NH₃ adsorbed on 4H-SiC(0001̄) with monolayer H termination of the top C atoms, molecular adsorption, coverage 1.02 nm⁻² / r²SCAN+rVV10 / Q_Bader(adsorbate), net: 0.00 e / ΔE_vac on adsorption: 0.03 eV
the aqueous cleavage of the Si-Si bond of SiH2(OH)-Si(SiH3)3 (a cluster model of silicon) by HF, 3 further explicit waters, etchant at 1 mol/L, associative path / ωB97M-V/SMD//B3LYP-D4 (remark: this method missed its lab check; the vibrations don't confirm a saddle) / electronic energy of transition state 2, where the silicon–silicon bond breaks, relative to infinitely separated reactants: -10.5 kJ/mol
ring species cyclo[CH₂CH₂CH₂CH₂CH₂CH₂CHCH] adsorbed on Si-terminated PtSi(011), axes ordered b < a < c / optB88-vdW//rev-vdW-DF2 (remark: the same calculation in rev-vdW-DF2 missed its lab check on binding energies) / ΔG of adsorption at 200 °C and a pressure of 10 Pa, harmonic adsorbate model: -0.46 eV / ΔG of adsorption at 300 °C and a pressure of 10 Pa, harmonic adsorbate model: -0.17 eV / ΔG of adsorption at 400 °C and a pressure of 10 Pa, harmonic adsorbate model: 0.12 eV
Cu (Fm-3m), C-C pair (interstitial C), 108-site supercell, 3.79 Å apart, sharing 1 host neighbour, each C beside 6 Cu / r2SCAN (remark: not checked against measurements) / binding energy (positive for attraction): 0.137 eV
gaseous Ru(CO)2, name: dicarbonylruthenium / PBE0-D3(BJ)//ωB97X-D3(BJ) / triplet energy relative to the singlet (without ZPE): 0.15 eV
gas-phase reaction Si(NMe2)3(NEtMe) → SiH(NMe2)3 + MeN=CHMe / ωB97M-V//PBE0-D3(BJ) (remark: not checked against measurements) / HTS − H_reactants at 298 K, single step: 312.1 kJ/mol / Gibbs free energy of activation at 298 K and 1 bar (one step): 316 kJ/mol / Gibbs free energy of activation at 500 K and 1 bar (one step): 318 kJ/mol / Gibbs free energy of activation at 700 K and 1 bar (one step): 320 kJ/mol
a-InZnO (In:Zn = 1:1), In atom (neighbours O at 2.11, 2.12, 2.15, 2.19, 2.24 and 2.36 Å; nearest metal In at 3.12 Å; 2.94 Å from the defect) at interstitial H (charge +1; as a hydroxyl; nearest metals Zn at 2.5 Å, Zn at 2.5 Å, In at 2.8 Å, In at 2.9 Å and In at 3.1 Å) / LAK ΔSCF on r²SCAN geometries (remark: not checked against measurements; a learned potential made the glass; without the cell's charged background, about 0.2 eV higher per unit of positive charge) / ΔBE(In 3d) relative to the In mean in the defect-free film: 0.07 eV
the second intermediate in the aqueous cleavage of the Ta-O bond of TaO(OH)2-OTaO(OH)2 (a cluster model of Ta2O5) by H3PO4, 3 further explicit waters, etchant at 1 mol/L, a path on which the metal first binds the new group; at this point: with the bond whole and a new group other than water on the metal / ωB97M-V/SMD//B3LYP-D4 / bond order (Wiberg) of the Ta–O linkage to the departing fragment: 0.44 / q_IAO(central Ta): 2.01 e / net atomic charge of the leaving O from IAO population analysis: -0.81 e
gaseous RuO2H⁺, triplet, rearranged, cation of: hydridodioxoruthenium / ωB97X-D3(BJ) / minimum internuclear distance r_min(Ru–O): 1.620 Å / Ru–H interatomic distance: 2.499 Å
reaction of adsorbed NH₃ with adsorbed F to produce adsorbed NH₂ and HF on the Mo/N-terminated (001) surface of β-Mo₂N / r²SCAN+rVV10//rev-vdW-DF2 (remark: not checked against measurements; the program warned about an electronic state) / ΔE of reaction with adsorbates at infinite separation: 1.26 eV
Si(100)-(2×1), with one H on each dimer atom, band of the bend of SiH bonded to three Si (4 modes per cell) at the reacting site before the step Si-H* + MoO2Cl2 → Si-MoO2Cl* + HCl, 1.2 nm² cell / PBEsol (remark: not checked against measurements) / out-of-plane IR intensity per cell: 0.3 km/mol
ZrCuSiAs (P4/nmm), crystal structure from r2SCAN / HSE06 + Boltzmann transport with a constant mean free path (remark: not checked against measurements) / orbital MR (B ⊥ I, Bλ = 100 T nm, three-axis average): 2.8 % / orbital MR (B ⊥ I, Bλ = 1000 T nm, three-axis average): 110 % / longitudinal Lorentz-force magnetoresistance Δρ/ρ0 (three-axis mean, B × mean free path = 100 T nm): 1.6 % / longitudinal Lorentz-force magnetoresistance Δρ/ρ0 (three-axis mean, B × mean free path = 1000 T nm): 49 %
1,3-dimethylimidazol-2-ylidene adsorbed on bare Cu2O(111), coverage 0.81 per nm², reacted: C5H8N2O (with O from the surface, unbound) / RPBE-D3//r²SCAN+rVV10 (remark: other products may be lower) / reactive adsorption energy relative to the gas-phase molecule (negative = exothermic): -3.17 eV
β-Si3N4(0001) with 6.0 OH and 6.0 NH per nm², reaction O-[C4H12NSi]* + MoO2Cl2 → O-MoOCl2(O[C4H12NSi])* at a full inhibitor layer of bis(dimethylamino)dimethylsilane (bound by SiMe2(NMe2)2 + H* → SiC4H12N* + C2H7N; 2.0 per nm²), less one molecule per cell,, 1.50 nm² cell, gas at 10 Pa / transition-state theory on r²SCAN+rVV10 (remark: not checked against measurements; the product can fall back, so it assumes a further step that takes 1 s; the slab has a lower form; with estimated vibrations) / log10(r_net / s⁻¹) per site at 250 °C, competing reactions neglected: -13.5 / log10(r_net / s⁻¹) per site at 400 °C, competing reactions neglected: -10.5 / log10(r_net / s⁻¹) per site at 550 °C, competing reactions neglected: -10.0
sinoite (Si₂N₂O), boron–hydrogen complex (B_Si–Hᵢ), charge 0, C1 symmetry, local vibrational mode: the 2nd highest of 2, in a phonon gap / r2SCAN (remark: its lab check passed, but had no case like this) / ¹⁶O → ¹⁸O isotope shift of the harmonic frequency for an O atom 0.96 Å from the defect H atom: -19.2 cm-1
the 180° domain wall on (31-40) in wurtzite ZnO, an IDB* with a kink every 3½ cells, whose step moves those kinks, at +5% biaxial strain across the polar axis / r2SCAN (remark: not checked against measurements) / σDW: 120.2 mJ/m² / Peierls energy barrier for one-step translation of the whole domain wall: 24.9 mJ/m² / polarization jump across the domain wall: 125.0 μC cm⁻²